Calculated properties

compound & symmetry & system & theory & remark & computed smallest direct gap [eV] \\
\hline
Sn2Mo & P6222 & ε_biax = +1.6% in the (0001) plane & HSE06 & doubtful: the step to a band edge, which was taken from another method's bands, may not hold here & 0.739 \\